According to GFN1-xTB (tight binding), TiMoSe4 (P-3m1, no. 164) (remark: doubtful: it relaxed to a cell whose proportions differ from the given one's by over 8%) has a density of states within about 0.4 eV of the Fermi energy of 0.580 states/eV per atom.
At the rev-vdW-DF2 level, YSc2N3 (Immm, no. 71) shows a cell volume per atom of 12.5 Å³ per atom.
According to PET-MAD-S 1.6 (machine-learned potential), SrPbZr2S6 (Pmm2) has a compression modulus of 50 GPa.
According to PET-OMat-S (machine-learned potential), SnSi2CGe2 (P3m1) (-2% uniaxial strain along [0001]) has an E(ε) − E(0) of 2.938 meV atom⁻¹ and a σ (uniaxial, tension positive) of -2.476 GPa.
At the DFT (LDA) level, MgZrRuAl (F-43m, no. 216) (lattice parameters set to MgZrRuGa values) shows a density of states within about 0.2 eV of the Fermi energy of 0.735 states/eV per atom and an average Fermi velocity of 3.435 10⁵ m/s.
At the DFT-r2SCAN level, Ti2NbVN4 (Pmmm) (-2% biaxial strain in the (001) plane) (remark: doubtful) shows an E(ε) − E(0) of 14.74 meV atom⁻¹.
At the DFT-r2SCAN level, VNbMo2O10 (P4mm, no. 99) (applied [001]–[100] shear of +1.2%) shows a density of states within about 0.4 eV of the Fermi energy of 0.202 states/eV per atom, a spin polarization near the Fermi level of -27.66 % and a largest on-site spin moment of 0.800 μB.
At the MEAM (force field) level, L12-ordered Pt3Ni (-0.5% isotropic strain within the (001) plane) shows an E(ε) − E(0) of 0.625 meV atom⁻¹ and a mean in-plane stress σ∥ (positive = tensile) of -1.441 GPa.
At the DFT-PBE level, Ti5VSn3 (P63/mcm, no. 193) shows a length of lattice vector a of 8.229 Å and a lattice parameter c of 5.563 Å.
At the DFT-PBEsol level, AuNi2 (I4/mmm, no. 139) (AFM, alternating (110) planes) shows a largest on-site spin moment of 0.000 μB and a total energy minus that of the run with ferromagnetic starting moments of 18.39 meV per Ni atom.
At the DFT-PBEsol level, CoNi2RhAl4 (Pmmm, no. 47) shows a cell volume per atom of 12.0 Å³ per atom.
According to PET-OMAD-S (machine-learned potential), ZrHf2N4 (R3m) has a lowest zone-centre optic mode frequency (negative when imaginary) of 71.22 cm^-1.
At the DFT-PBE level, LaBiAl2O6 (P42/mcm, no. 132) shows a directionally averaged hole effective mass (harmonic mean) of 1.058 m₀.
According to DFT-r2SCAN, Pb2SnZr3O9 (P-3m1, no. 164) (lattice parameters set to Pb2SnTi3O9 values) has a directionally averaged hole effective mass (harmonic mean) of 0.404 m₀.
According to DFT-PBEsol, MnPtSn (P42/mmc) has a net magnetic moment μ of 1.41 Bohr magnetons per atom. As measured, MnPtSn (F-43m) has a saturation moment per atom of 1.17 μB (ground state).
According to rev-vdW-DF2, In6P3As2Sb (P3m1) (remark: doubtful: it includes the strain energy of another functional's geometry) has an E_f of -0.14 eV/atom.
At the PET-OMat-S (machine-learned potential) level, Li2VNbO6 (R3, no. 146) shows a shear modulus (VRH average) of 38.93 GPa, a polycrystalline Young's modulus (Hill) of 103.2 GPa, an elastic stiffness coefficient c11 of 171.7 GPa, an elastic stiffness coefficient c12 of 58.87 GPa, an elastic stiffness coefficient c13 of 59.17 GPa and an elastic stiffness coefficient c33 of 188.4 GPa.
At the SevenNet-l3i5 (machine-learned potential) level, Pb2TaSnO6 (P4/mmm) shows a lowest zone-centre optic mode frequency (negative when imaginary) of -114.8 cm^-1.
According to PBE+U, Au2VO3 (C2/c, no. 15) has a net magnetic moment μ of 0.06 Bohr magnetons per atom.
According to PBE+D3, Na2LiS3 (Amm2, no. 38) has a directionally averaged hole effective mass (harmonic mean) of 0.930 m₀.
According to DFT-PBEsol, a sheet of InGaS2 (remark: doubtful) has an E_vac − E_CBM of 4.50 eV.
According to PET-OMAD-S (machine-learned potential), Cd3ZnSe3Te (P3m1, no. 156) (remark: without LO-TO splitting) has a top zone-centre optical mode of 216 cm^-1.
At the DFT-PBE level, Hf3GeO8 (Cm) shows a calculated bandgap of 3.01 eV.
According to TPSS, Zn4S2SeTe (Pmm2) (-2% biaxial strain in the (010) plane) has an E(ε) − E(0) of 10.66 meV atom⁻¹ and a mean in-plane stress σ∥ (positive = tensile) of -2.339 GPa.